First-principles data

## Cr₂ZrTe₄ [C2/m]
r2SCAN+rVV10 results
orbital-resolved DOS at EF for Cr 3d (eV⁻¹ per Cr atom): 0.41
orbital-resolved DOS at EF for Zr 4d (eV⁻¹ per Zr atom): 0.89
orbital-resolved DOS at EF for Te 5s (eV⁻¹ per Te atom): 0.017
orbital-resolved DOS at EF for Te 5p (eV⁻¹ per Te atom): 0.17

## Ca₄AsP₂ [I4̄2d]
r²SCAN results
orbital-resolved DOS at EF for Ca 3d (eV⁻¹ per Ca atom): 0.28
orbital-resolved DOS at EF for As 4s (eV⁻¹ per As atom): 0.006
orbital-resolved DOS at EF for As 4p (eV⁻¹ per As atom): 1.55
orbital-resolved DOS at EF for P 3p (eV⁻¹ per P atom): 1.28